| crystal | space group | system | theory | result |
|---|---|---|---|---|
| Pb3C12ClF5 | P1 | - | r2SCAN+rVV10 | energy of formation -1.00 eV per atom |
| MnPdCl6 | R-3 | - | r2SCAN+U | largest atomic moment 4.40 μB; magnetisation 0.00 T; lead of parallel spins over the best other order -14 meV per magnetic atom |
| MgHfS3 | R-3 | - | HSE06 | calculated band gap 2.69 eV |
| Ni2Mn5O12 | P-1 | - | PBE | largest atomic moment 2.36 μB; magnetisation 0.67 T; lead of parallel spins over the best other order -111.8 meV per magnetic atom |
| LiCuNiF6 | R3 | - | r2SCAN+U | density 4.17 g/cm³ |
| Ni5Be4B | P4/m | - | r2SCAN | energy of formation -0.38 eV per atom |
| TiAgZn | P63/mmc | - | r2SCAN | volume 15.7 Å³ per atom |
| KMnO2 | Pmmn | transition: Néel | r2SCAN+U+rVV10 fit to orders | Curie-Weiss temperature by the fit to orders -249 K; magnon bandwidth by the fit to orders 26 meV; magnon speed by the fit to orders 11.1 km/s |
| CaHg2CdF6 | P4/nmm | - | PBEsol | density 7.23 g/cm³ |
| MnSiTe2 | Pmn2_1 | - | r2SCAN+rVV10 | energy of formation -0.14 eV per atom |
| Li7ZnSi | P-3m1 | - | PBE | net moment 0.00 μB per atom |
| Lu2S3 | R-3c | - | PBE | volume 24.0 Å³ per atom |